First-principles data

When TaV<sub>4</sub>Pd in Cmmm, No. 65 is calculated with optPBE-vdW, the heat of formation is -0.07 eV atom⁻¹.
When a neutral Ir antisite on the In site in HfIrIn in P-62m, No. 189 (27-atom cell, μ<sub>i</sub> = μ<sub>i</sub>(pure element)) is calculated with DFT-r2SCAN, the formation energy is 0.82 eV.